[HSE06-D3(BJ)//r²SCAN+rVV10] amorphous AlOF model, ligand transfer F* + In(CH3)3 → CH3* + InF(CH3)2, which hands CH3 to a top Al atom (originally bonded to 4 F and 2 O), cell area 1.39 nm² (remark: not checked against measurements; one site of one small amorphous model; the starting site has a lower form): energy of the deepest minimum found relative to the separated reactants = -2.01 eV, reaction energy from the most stable bound state found to the separated products = 2.92 eV
[LAK ΔSCF on r²SCAN geometries] amorphous In-Ga mixed oxide with a molar In-to-Ga ratio of 3:1, Ga atom (with a share of the trapped electrons; neighbours O at 1.84, 1.94 and 1.95 Å; nearest metal Ga at 2.56 Å; 1.67 Å from the defect) at an O vacancy (charge 0; the missing O was bonded to 2 In and 2 Ga; nearest metals Ga at 1.5 Å, Ga at 1.7 Å, In at 2.5 Å, In at 2.7 Å and In at 3.6 Å) (remark: not checked against measurements; a learned potential made the glass): core-electron binding energy shift ΔCEBE of Ga 2p from the Ga mean in the defect-free film = -0.52 eV
[HSE06 on r²SCAN geometries] amorphous mixed oxide of indium, gallium and zinc in the atomic proportions 10:1:1, O atom (bonded to 4 In; 2.72 Å from the defect) at interstitial H (charge -1; as a hydroxyl; nearest metals Zn at 2.5 Å, In at 2.6 Å, In at 2.8 Å, In at 2.9 Å and In at 3.3 Å) (remark: such values missed their lab check; a learned potential made the glass; it may ionize in a larger cell; metals trap two of the electrons, and in HSE06 such forms are almost never as stable as charge +1; the sign means little, as η is near 1): ¹⁷O quadrupolar coupling constant C_Q = -3.45 MHz
[hybrid DFT (HSE06)] wurtzite GaN [P63mc], Cd on Ga's site next to Fe on Ga's site, in its lowest form at each charge (remark: the spin is unsure; its two charges lie on unlike sites or axes; not checked against measurements): (0/+) CTL above the VBM = 0.07 eV, pressure coefficient of ε(+1/0) − EV = -2 meV/GPa, pressure coefficient of the (+1/0) transition level relative to the conduction band, as depth below the CBM = 40 meV/GPa
[r²SCAN-D4/SMD//B3LYP-D4 with no outer waters and a literature proton hydration energy] [TeO(C₂H₄NO₂)(OH)₄]⁻ = [TeO₂(C₂H₄NO₂)(OH)₃]²⁻ + H⁺ (aqueous), ligand, in any protonation state: glycinate (remark: the same calculation in ωB97M-V/SMD missed its lab check; the method's mean absolute error on like measurements is 4.0 log units): acid dissociation constant (pKa) at 25 °C = 13.2
[B3LYP-D4/C-PCM with no outer waters] aqueous [Sn(NH2OH)(H2O)4]²⁺, roughly square pyramidal, singlet, ligand bound by 1 O on N, protonated at amine N; ligand, in any protonation state: hydroxylamine: internuclear distance between the most positively charged H and the O bonded to it = 0.973 Å, ZPE correction = 365.9 kJ mol⁻¹, ligancy of Sn = 5
[DFT (r2SCAN)] B diffusion along the Σ19 (116)[1-10] symmetric tilt grain boundary in bcc W (remark: this method missed its lab check): Arrhenius activation energy for diffusion along [1-10], including any point-defect formation term = 1.52 eV
[LAK on r²SCAN geometries] amorphous Ga-Zn mixed oxide with a molar Ga-to-Zn ratio of 1:5, Zn atom (bonded to 4 O at 1.91 to 2.17 Å), non-defective cell, melt-quench realization 7 (remark: such values missed their lab check; a learned potential made the glass): ⁶⁷Zn quadrupole coupling constant (C_Q) = 28.9 MHz
[rev-vdW-DF2] CHC* on C-precovered Rh(111), 4.0 C nm⁻², A = 1.01 nm²: minimum adsorbate–surface C–Rh distance = 1.89 Å, internal C-C bond length of the adsorbate = 1.34 Å, carbon–hydrogen bond length in the adsorbate = 1.09 Å
[PBEsol + Landauer transport] P occupying Ti sites at the (101) twin plane in C54 TiSi₂, solute coverage 2.49 nm⁻², axes a < b < c (remark: the same calculation in r2SCAN missed its lab check on pure metals' clean boundaries; the solute changed the boundary's structure; may not be converged): excess specific resistance relative to the clean boundary = 0.174 fΩ m², specific resistance = 1.14 fΩ m², mean probability of electron backscattering at the interface = 42.4 %, ballistic Landauer conductance per unit area = 0.3705 ×10¹⁵ S/m²
[harmonic transition-state theory on r²SCAN+rVV10//rev-vdW-DF2] reaction MoF₅* + Si* → MoF₄* + SiF* on Si-terminated Mo₃Si(110) precovered with 8.9 Si per nm², A = 1.35 nm² (remark: the same calculation in rev-vdW-DF2 missed its lab check on clean surfaces' barriers; only an estimate, as no saddle converged; may be too fast, as any rise to the separated fragments isn't counted): lg(kf/s⁻¹) at 200 °C, site-normalised, unit coverages = 6.3, lg(kf/s⁻¹) at 300 °C, site-normalised, unit coverages = 7.6, lg(kf/s⁻¹) at 400 °C, site-normalised, unit coverages = 8.5
[LAK on r²SCAN geometries] amorphous In-Ga mixed oxide with a molar In-to-Ga ratio of 2:1, In atom (bonded to 6 O; to 5 O without the defect; 2.54 Å from the defect) at an O vacancy (charge +2; the missing O was bonded to 3 In; nearest metals In at 1.8 Å, In at 2.1 Å, In at 2.5 Å, In at 3.3 Å and Ga at 3.3 Å) (remark: such values missed their lab check, which had only other elements; a learned potential made the glass; includes a lasting rearrangement of the glass): ¹¹⁵In C_Q = 126 MHz
[r²SCAN ΔSCF on r²SCAN+rVV10 geometries] pristine tantalum (110) substrate, surface Ta atom (bonded to H and 10 Ta, and to P of the adsorbate; 0.1 Å above the adsorbate-free surface's top heavy atom; Ta-Ta 2.78 to 3.55 Å, Ta-adsorbate P 2.43 Å; one of 2 alike) beside reacted PH3 (split into P (on Ta) and 3 × H (on Ta)), surface coverage 0.81 nm⁻² (remark: its lab check passed, but had no case like this; other products may be lower): Ta 4f7/2 core-level binding energy relative to EF (calibrated against one experimental peak) = 21.94 eV, Ta 4f7/2 binding energy shift relative to the substrate peak = 0.37 eV, Ta 4f7/2 XPS shift due to initial-state effects, measured from the substrate's own peak = 0.36 eV, Ta 4f7/2 XPS shift due to final-state effects, measured from the substrate's own peak = 0.01 eV
[LAK on r²SCAN geometries] amorphous mixed oxide of indium, gallium and zinc in the atomic proportions 2:1:3, O atom (bonded to 2 In and 1 Ga; 1.63 Å from the defect) at interstitial H (charge +1; as a hydroxyl; nearest metals In at 2.5 Å, In at 2.6 Å, Ga at 2.6 Å, Zn at 2.7 Å and In at 2.7 Å) (remark: such values missed their lab check; a learned potential made the glass): ¹⁷O quadrupolar coupling constant C_Q = -4.17 MHz
[DFT (LDA)] perovskite-type SrZrO₃ in which germanium replaces 1 of the zirconium atoms in 8 formula units, sp. gr. P-1, zero-stress lattice held fixed, one domain at 0 K, pseudocubic a, b, c from shortest to longest (remark: not checked against measurements): effective k value along a over ±1 MV/cm = 35.9, induced dipole moment per unit volume along a at 1 MV/cm = 3.09 μC/cm², Wst (1 MV/cm, E ∥ a) = 1.54 J/cm³
[DFT (r2SCAN)] 4H-silicon carbide, silicon-silicon pair (Si(C)–Si(C)), 4H polytype, charge +1, Cs symmetry, atom: the defect's Si, with 4 Si as neighbours: largest wavenumber from the one-atom partial Hessian (rest of the lattice frozen) = 523 cm^-1, second-highest vibrational wavenumber from the single-atom partial Hessian (all other atoms frozen) = 512 cm^-1, Einstein wavenumber along the softest principal axis (all other atoms fixed) = 397 cm^-1